DFT results

hexagonal MoNiGe [P-6m2, #187] | SCAN+rVV10 | formation energy: -0.10 eV/atom
rhombohedral Mo3AsP2 [R32, #155] | LDA | formation energy: -0.61 eV/atom
Hf2Ga [I4/mmm] | N12 | formation energy: -0.39 eV/atom
trigonal Sb2AlNAs2 [P3m1, #156] | SG4 | formation energy: 0.32 eV/atom
triclinic Tl2SiSe3 [P-1, #2] | PBEsol | formation energy: -0.43 eV/atom
Zr2Ag3 [P4/nmm] | r2SCAN | formation energy: -0.08 eV/atom
CdHgZn2Te4 [P-42m] | r2SCAN+D3(BJ)+SOC | formation energy: -0.43 eV/atom
orthorhombic zinc metasilicate [Ibam, #72] | MACE-MPA-0 (machine-learned potential) | formation energy: -2.40 eV/atom; vs lab value: ZnSiO3 (phase not stated): formation enthalpy = -1260 kJ/mol (298 K)
rhombohedral CaMgBiBr [R-3m, #166] | r2SCAN+D3(BJ) | formation energy: -1.35 eV/atom
InAgCu2Sn8 [I4/mmm] | MACE-MPA-0 (machine-learned potential) | formation energy: 0.06 eV/atom
tetragonal YAuZn2Ge [I4mm, #107] | PBEsol | formation energy: -0.57 eV/atom
In4AlP5 [I-4m2] | r2SCAN | formation energy: -0.44 eV/atom
monoclinic RbCsAg3AuP2 [Cm, #8] | PBEsol | formation energy: -0.20 eV/atom
PtPdGe4 [P4/mmm] | r2SCAN | formation energy: -0.21 eV/atom
tetragonal Ba2Al2O5 [I-42m, #121] | PBEsol | formation energy: -2.87 eV/atom
tetragonal In2BP3 [I-4m2, #119] | r2SCAN | formation energy: -0.04 eV/atom